HSE06 run on (010) In₂GaAl₃P₃As₃ surface in Cm, no. 8, t_film = 12.1 Å finished: calculated band gap = 1.86 eV
PBEsol run on C3GeSi6 in Cm, Ga substituting for C (site 1 of 3), 1 in 9 finished: density of states within about 0.4 eV of the Fermi level = 0.158 states/eV per atom
MS2 run on Mo₂SeTe₃ in Pm, no. 6, substitutional Bi impurity at the Te site (site 3 of 6), with 16.7% bismuth finished: density of states within about 0.4 eV of the Fermi level = 0.425 states/eV per atom
PBE run on cubic diamond (carbon), (110) surface, d_slab = 12.6 Å, hydrogen termination finished: electron affinity = 0.97 eV
r2SCAN run on Tl₃SbS₃ in R3m, no. 160, neutral Sb antisite on the S site, 28-atom supercell (remark: doubtful) finished: net spin moment of the cell = 0.333 μB, largest spin moment on one atom = 0.076 μB
PBE run on (100) WRuO₄ surface in Cmmm, no. 65, t_film = 10.2 Å finished: mean distance to the nearest neighbour = 1.934 Å, distance between the film's outermost nuclei = 9.824 Å, shortest distance between two atoms = 1.809 Å
r2SCAN run on ScAl5N6 in Cm, neutral N vacancy (site 2 of 6), 36-atom cell finished: calculated widest gap near the Fermi level = 1.128 eV, calculated gap between filled and empty levels = 0.751 eV
PBEsol run on PtZnGa₂Al₂ in R3m, no. 160 finished: lattice constant a = 4.186 Å, lattice constant c = 20.60 Å, density = 7.234 g/cm³, mean distance to the nearest neighbour = 2.536 Å, shortest distance between two atoms = 2.483 Å
r2SCAN run on (11-20) wurtzite aluminum monophosphide surface in P6₃mc, no. 186, t_film = 9.7 Å finished: ionization energy = 6.08 eV
r2SCAN run on Th₂AsP in P4/mmm, no. 123 finished: volume = 23.4 Å³/atom
LDA+SOC run on (0001) Mg₃Au surface in P6₃/mmc, no. 194, t_film = 4.3 Å finished: density of states within about 0.2 eV of the Fermi level = 0.379 states/eV per atom
HSEsol run on (001) alpha-cristobalite silicon(IV) oxide surface in P4₁2₁2, no. 92, t_film = 12.4 Å finished: calculated band gap = 5.38 eV; vs measured: bulk SiO2 (amorphous): band gap = 8.9 eV (approximate)